{"compound": "tetragonal Ca2IrC", "space_group": "P4/mmm", "method": "r2SCAN", "mean Bader charge (Ca) [e]": 1.28, "mean Bader charge (Ir) [e]": -1.19, "mean Bader charge (C) [e]": -1.37}
{"compound": "tetragonal La2Rh4InGa3", "space_group": "P-4m2", "method": "r2SCAN", "mean Bader charge (La) [e]": 1.62, "mean Bader charge (Rh) [e]": -1.02, "mean Bader charge (In) [e]": 0.32, "mean Bader charge (Ga) [e]": 0.17}
{"compound": "rhombohedral Sc4CuAgGa2", "space_group": "R-3m", "method": "r2SCAN", "mean Bader charge (Sc) [e]": 1.48, "mean Bader charge (Cu) [e]": -1.35, "mean Bader charge (Ag) [e]": -1.32, "mean Bader charge (Ga) [e]": -1.63}
{"compound": "tetragonal Ti8PdCu3", "space_group": "P4/mmm", "method": "r2SCAN", "mean Bader charge (Pd) [e]": -1.27, "mean Bader charge (Cu) [e]": -1.19}
{"compound": "SrCa2P2", "space_group": "P-3m1", "method": "r²SCAN+rVV10", "mean Bader charge (Sr) [e]": 1.45, "mean Bader charge (Ca) [e]": 1.39, "mean Bader charge (P) [e]": -2.12}
{"compound": "tetragonal HoMn2Ge2", "space_group": "I4/mmm", "method": "r2SCAN", "mean Bader charge (Ho) [e]": 1.62, "mean Bader charge (Mn) [e]": 0.39, "mean Bader charge (Ge) [e]": -1.20}
{"compound": "Zr5Au3", "space_group": "P63/mcm", "method": "r2SCAN", "mean Bader charge (Zr) [e]": 1.27, "mean Bader charge (Au) [e]": -2.12}
{"compound": "orthorhombic Ti2NbIn", "space_group": "Cmcm", "method": "r2SCAN", "mean Bader charge (Ti) [e]": 0.90, "mean Bader charge (Nb) [e]": -0.53, "mean Bader charge (In) [e]": -1.26}
{"compound": "monoclinic Ca2MgTcO6", "space_group": "P2_1/c", "method": "r2SCAN", "mean Bader charge (Ca) [e]": 1.61, "mean Bader charge (Mg) [e]": 1.76, "mean Bader charge (Tc) [e]": 2.54, "mean Bader charge (O) [e]": -1.25}
{"compound": "trigonal NaSrHoBr6", "space_group": "P-31c", "method": "r²SCAN+rVV10", "mean Bader charge (Na) [e]": 0.89, "mean Bader charge (Sr) [e]": 1.59, "mean Bader charge (Ho) [e]": 2.03, "mean Bader charge (Br) [e]": -0.75}
{"compound": "orthorhombic Ce4OS4Cl2", "space_group": "Cmc2_1", "method": "r2SCAN", "mean Bader charge (Ce) [e]": 1.97, "mean Bader charge (O) [e]": -1.34, "mean Bader charge (S) [e]": -1.25, "mean Bader charge (Cl) [e]": -0.77}
{"compound": "double perovskite Sr2InOsO6", "method": "r2SCAN", "mean Bader charge (Sr) [e]": 1.63, "mean Bader charge (In) [e]": 2.00, "mean Bader charge (Os) [e]": 2.33, "mean Bader charge (O) [e]": -1.26}
{"compound": "monoclinic Ir2PtGe4", "space_group": "C2/m", "method": "r2SCAN", "mean Bader charge (Ir) [e]": -0.74, "mean Bader charge (Pt) [e]": -0.80, "mean Bader charge (Ge) [e]": 0.57}
{"compound": "triclinic CsNaFe2Br8", "space_group": "P-1", "method": "r²SCAN+U+rVV10", "mean Bader charge (Cs) [e]": 0.88, "mean Bader charge (Na) [e]": 0.88, "mean Bader charge (Fe) [e]": 1.43, "mean Bader charge (Br) [e]": -0.58}
{"compound": "Rb2Zr(IO3)6", "space_group": "R-3", "method": "r2SCAN", "mean Bader charge (Rb) [e]": 0.90, "mean Bader charge (Zr) [e]": 2.75, "mean Bader charge (I) [e]": 2.71, "mean Bader charge (O) [e]": -1.16}
{"compound": "orthorhombic Ba3Ca2Au3", "space_group": "Cmcm", "method": "r2SCAN", "mean Bader charge (Ba) [e]": 1.03, "mean Bader charge (Ca) [e]": 1.22, "mean Bader charge (Au) [e]": -1.84}
{"compound": "tetragonal La2Pt4Ga3Si", "space_group": "P-4m2", "method": "r2SCAN", "mean Bader charge (La) [e]": 1.67, "mean Bader charge (Pt) [e]": -1.33, "mean Bader charge (Ga) [e]": 0.47, "mean Bader charge (Si) [e]": 0.56}
{"compound": "monoclinic Y6Ge2PTe3", "space_group": "C2/m", "method": "r²SCAN+rVV10", "mean Bader charge (Y) [e]": 1.75, "mean Bader charge (Ge) [e]": -2.12, "mean Bader charge (P) [e]": -2.00, "mean Bader charge (Te) [e]": -1.41}
{"compound": "tetragonal TaNbRuRh", "space_group": "I-4m2", "method": "r2SCAN", "mean Bader charge (Ta) [e]": 1.12, "mean Bader charge (Nb) [e]": 1.10, "mean Bader charge (Ru) [e]": -1.08, "mean Bader charge (Rh) [e]": -1.14}
{"compound": "Ba2LaBiO6", "space_group": "R-3", "method": "r2SCAN", "mean Bader charge (Ba) [e]": 1.59, "mean Bader charge (La) [e]": 2.11, "mean Bader charge (Bi) [e]": 2.57, "mean Bader charge (O) [e]": -1.31}
{"compound": "cubic NbIr7", "space_group": "Fm-3m", "method": "r2SCAN", "mean Bader charge (Nb) [e]": 1.62, "mean Bader charge (Ir) [e]": -0.23}
{"compound": "tetragonal Y5Ir3", "space_group": "P4/ncc", "method": "r2SCAN", "mean Bader charge (Y) [e]": 1.55, "mean Bader charge (Ir) [e]": -2.58}
{"compound": "C7H10ClN", "space_group": "Pca21", "method": "r²SCAN+rVV10", "mean Bader charge (C) [e]": 0.02, "mean Bader charge (H) [e]": 0.18, "mean Bader charge (N) [e]": -1.19, "mean Bader charge (Cl) [e]": -0.75}
{"compound": "monoclinic Ba2CaAs2", "space_group": "P2_1/c", "method": "r²SCAN+rVV10", "mean Bader charge (Ba) [e]": 1.30, "mean Bader charge (Ca) [e]": 1.35, "mean Bader charge (As) [e]": -1.98}
{"compound": "Sr2CeNpAs4", "space_group": "P2/m", "method": "r²SCAN+rVV10", "mean Bader charge (Sr) [e]": 1.43, "mean Bader charge (Ce) [e]": 1.67, "mean Bader charge (Np) [e]": 1.70, "mean Bader charge (As) [e]": -1.55}
{"compound": "tetragonal Hf2Ni2Ag", "space_group": "P4/mbm", "method": "r2SCAN", "mean Bader charge (Hf) [e]": 1.59, "mean Bader charge (Ni) [e]": -1.23, "mean Bader charge (Ag) [e]": -0.73}
{"compound": "CaAg2Ge", "space_group": "Cm", "method": "r2SCAN", "mean Bader charge (Ca) [e]": 1.40, "mean Bader charge (Ag) [e]": -0.45, "mean Bader charge (Ge) [e]": -0.51}
{"compound": "monoclinic C4H10N4S2", "space_group": "P2_1/c", "method": "r²SCAN+rVV10", "mean Bader charge (C) [e]": 0.41, "mean Bader charge (H) [e]": 0.33, "mean Bader charge (N) [e]": -1.30, "mean Bader charge (S) [e]": 0.16}
{"compound": "monoclinic C7H9N3S", "space_group": "P2_1/c", "method": "r²SCAN+rVV10", "mean Bader charge (C) [e]": 0.15, "mean Bader charge (H) [e]": 0.23, "mean Bader charge (N) [e]": -0.99, "mean Bader charge (S) [e]": -0.12}
{"compound": "CaNb2Ru3", "space_group": "P4/mmm", "method": "r2SCAN", "mean Bader charge (Ca) [e]": 1.24, "mean Bader charge (Nb) [e]": 1.26, "mean Bader charge (Ru) [e]": -1.25}
{"compound": "Ni5AsSe2", "space_group": "I4/mmm", "method": "r²SCAN+rVV10", "mean Bader charge (Ni) [e]": 0.16, "mean Bader charge (As) [e]": -0.17, "mean Bader charge (Se) [e]": -0.33}
{"compound": "rhombohedral Sc3Rh4Ga", "space_group": "R-3m", "method": "r2SCAN", "mean Bader charge (Sc) [e]": 1.57, "mean Bader charge (Rh) [e]": -1.25, "mean Bader charge (Ga) [e]": 0.27}